DFT results

Calculations on PtSeS in P3m1 with RPA@r2SCAN yield an alloy formation enthalpy from the P3̄m1 parent compounds PtS₂ and PtSe₂ of 10.21 meV per atom.